[DFT-HSE06] BaSr2In3, film with its surfaces parallel to the (101) planes, film thickness ~8 Å, {310}-oriented with respect to the parent cubic axes: DOS within ~0.2 eV of EF = 0.497 states/eV per atom
[TM] YbGa2Al2 in I4/mmm, No. 139: DOS within ~0.2 eV of EF = 0.296 states/eV per atom
[DFT-r2SCAN] (100) SrZn2Al2 surface in I4/mmm, No. 139, 4.2 Å slab (remark: doubtful): DOS within ~0.2 eV of EF = 0.672 states/eV per atom
[HSE03] (100) Ga3NPSb surface in Imm2, No. 44, 3.7 Å slab: DOS within ~0.2 eV of EF = 0.168 states/eV per atom